Computed values

compound & space group & method & calculated lowest direct band-gap energy E_dir [eV] \\
\hline
Sc2InYN4 & R3m, no. 160 & GW (G0W0 from r2SCAN) & 2.493 \\
BaSr2Sb2 & P-3m1, no. 164 & evGW@r2SCAN & 1.961 \\